Calculated properties

Within r2SCAN meta-GGA, La3RhAuO [No. 11] is found to have a mean Bader basin volume (La) of 25.5 Å³, a mean Bader basin volume (Rh) of 31.9 Å³, a mean Bader basin volume (Au) of 40.0 Å³ and a mean Bader basin volume (O) of 13.7 Å³.
Within r2SCAN meta-GGA, V6IrPd [No. 200] is found to have a mean Bader basin volume (V) of 10.9 Å³, a mean Bader basin volume (Ir) of 22.8 Å³ and a mean Bader basin volume (Pd) of 19.9 Å³.
Within r2SCAN+rVV10, C9H6BrClO [No. 14] is found to have a mean Bader basin volume (C) of 9.5 Å³, a mean Bader basin volume (H) of 6.1 Å³, a mean Bader basin volume (O) of 18.3 Å³, a mean Bader basin volume (Br) of 35.1 Å³ and a mean Bader basin volume (Cl) of 30.3 Å³.
Within r2SCAN meta-GGA, W2Rh3Ir3 [Pm] is found to have a mean Bader basin volume (W) of 12.5 Å³, a mean Bader basin volume (Rh) of 13.8 Å³ and a mean Bader basin volume (Ir) of 15.8 Å³.
Within r2SCAN+rVV10, CeSb3S6 [No. 11] is found to have a mean Bader basin volume (Ce) of 19.3 Å³, a mean Bader basin volume (Sb) of 23.3 Å³ and a mean Bader basin volume (S) of 27.1 Å³.
Within r2SCAN meta-GGA, MgAgAu2Zn [No. 11] is found to have a mean Bader basin volume (Mg) of 5.8 Å³, a mean Bader basin volume (Ag) of 18.5 Å³, a mean Bader basin volume (Au) of 23.4 Å³ and a mean Bader basin volume (Zn) of 12.7 Å³.
Within r2SCAN meta-GGA, Au4Al3Sn [Pmm2] is found to have a mean Bader basin volume (Au) of 25.5 Å³, a mean Bader basin volume (Al) of 8.5 Å³ and a mean Bader basin volume (Sn) of 18.1 Å³.
Ti4Ir5Cu [No. 123] was studied in r2SCAN meta-GGA, where its mean Bader basin volume (Ti) equals 8.7 Å³, its mean Bader basin volume (Ir) equals 20.0 Å³ and its mean Bader basin volume (Cu) equals 10.5 Å³.